a-SiO<sub>2</sub> slab with 4.1 surface OH per nm², reaction [C4H9O3P]H* + HfCl4 → [C4H9O3P]HfCl3* + HCl at a full inhibitor layer of butylphosphonic acid (bound by BuPO3H2 + OH* → PC4H10O3* + H2O; 3.4 per nm²), A = 1.45 nm², P = 10 Pa by transition-state theory on ωB97M-V//r2SCAN+rVV10 (remark: not checked against measurements; a chelated product may be lower; one patch of a glass that a learned potential made; the separated products may be too high; the slab has a lower form; with estimated vibrations) -> activation energy from the local Arrhenius slope for gaseous product desorption at 250 °C 0.44 eV, log10(k<sub>des</sub>/s⁻¹) of the gaseous product at 250 °C 11.1
a-Si<sub>3</sub>N<sub>4</sub> with 4.3 NH<sub>2</sub>/nm² and 4.3 NH/nm², reaction N-H* + SiMe2(C2H4CF3)(NMe2) → N-SiMe2(C2H4CF3)* + HNMe2 (SiMe2(C2H4CF3)(NMe2) = (dimethylamino)dimethyl(3,3,3-trifluoropropyl)silane), A = 1.16 nm², P = 10 Pa by transition-state theory on ωB97M-V//r2SCAN+rVV10 (remark: not checked against measurements; its edge-sharing tetrahedra may be unusually reactive; one patch of a glass that a learned potential made; the slab has a lower form) -> activation energy from the local Arrhenius slope for gaseous product desorption at 250 °C 0.34 eV, log10(k<sub>des</sub>/s⁻¹) of the gaseous product at 250 °C 12.8
a-HfO<sub>2</sub> slab with 6.7 surface OH per nm², reaction Ru(tmm)(CO)3 → Ru(tmm)(CO)2* + CO (Ru(tmm)(CO)3 = tricarbonyl(trimethylenemethane)ruthenium) at a full inhibitor layer of bis(dimethylamino)dimethylsilane (bound by SiMe2(NMe2)2 + H* → SiC4H12N* + C2H7N; 1.7 per nm²), less one molecule per cell,, A = 1.19 nm², P = 10 Pa by transition-state theory on HSE06-D3(BJ)//r2SCAN+rVV10 (remark: not checked against measurements; one patch of a glass that a learned potential made; with estimated vibrations) -> activation energy from the local Arrhenius slope for gaseous product desorption at 250 °C 0.41 eV, log10(k<sub>des</sub>/s⁻¹) of the gaseous product at 250 °C 9.9